DFT results

crystal & system & functional & remark & relaxed depth of the Ar that stays (below the host's highest atom, negative above it) [Å] & distance from the Ar that stays to the nearest O atom (after relaxing) [Å] & number of the slab's bonds left broken (between the atoms that remain, after relaxing) & number of new bonds in the slab (between the atoms that remain, after relaxing) \\
\hline
fluorinated ($\bar{1}$11) facet of m-HfO$_{2}$ carrying 18.3 F per nm² & one impact of a neutral 50 eV Ar atom, incident along the normal, on a line that passes 1.14 Å from F 1.0 Å above the top and 1.30 Å from Hf 0.5 Å below the top, slab at 0 K & r²SCAN molecular dynamics & not checked against measurements; one trajectory, not a mean & 1.5 & 2.51 & 4 & 3 \\